Calculated properties

[DFT (r2SCAN)] tetragonal BaGe2P2 (space group P42mc): electron mass (in the ab plane) = 0.30 m_e, electron mass (along c) = 0.54 m_e
[r2SCAN+rVV10] tetragonal AgGaIn4Se8 (space group P-42m): volume = 28 Å³ per atom